When Rb₂TlFeO₄ [I-4, tetragonal] is calculated with MACE-MPA-0+D3(BJ) (machine-learned potential) (remark: not the ground state), the incompressibility is 42 GPa.